According to r2SCAN with HSE06 band edges, carbon incorporated on the phosphorus sublattice in ordered ZnGe$_{0.5}$Si$_{0.5}$P$_{2}$ [I$\bar{4}$] has an E(0/-) - E$_{VBM}$ of 0.04 eV and an E$_{CBM}$ - E(0/-) of 1.85 eV. According to HSE06, a pair made of scandium incorporated on the zirconium sublattice and silicon incorporated on the zirconium sublattice in monoclinic O$_{2}$Zr (remark: the host may rearrange around Sc_Zr–Si_Zr(+1)) has an E(+/0) - E$_{VBM}$ of 0.50 eV and an E$_{CBM}$ - E(+/0) of 4.70 eV. According to HSE06, antisite antimony on the nitrogen sublattice in ordered Ba$_{1.5}$Sr$_{1.5}$SbN [P6$_{3}$/mmc] has an E(2+/0) - E$_{VBM}$ of 0.28 eV and an E$_{CBM}$ - E(2+/0) of 1.07 eV. According to r2SCAN+rVV10 with HSE06 band edges, a sodium self-interstitial in antifluorite Na$_{2}$Se has an E(+/0) - E$_{VBM}$ of 2.96 eV and an E$_{CBM}$ - E(+/0) of 0.09 eV. At the r²SCAN level, interstitial F in diamond-cubic Ge [Fd-3m] shows an E(+/-) - E$_{VBM}$ of -0.09 eV. According to HSE06, oxygen incorporated on the phosphorus sublattice in ordered Mg$_{0.5}$Cd$_{0.5}$SiP$_{2}$ [I$\bar{4}$] has an E(+/0) - E$_{VBM}$ of 1.38 eV, an E$_{CBM}$ - E(+/0) of 0.73 eV, an E(0/-) - E$_{VBM}$ of 1.53 eV and an E$_{CBM}$ - E(0/-) of 0.58 eV. According to r2SCAN with HSE06 band edges, chlorine incorporated on the oxygen sublattice in LaLuO$_{3}$ [Pnma] (site 4c at 0.45 0.25 0.62) has an E(+/-) - E$_{VBM}$ of 5.64 eV and an E$_{CBM}$ - E(+/-) of 0.73 eV. At the HSE06 level, nickel incorporated on the lithium sublattice in LiO$_{2}$Rb$_{5}$Te [P4/mmm] (remark: further charges may be stable) shows an E(+/0) - E$_{VBM}$ of 1.35 eV and an E$_{CBM}$ - E(+/0) of 0.60 eV.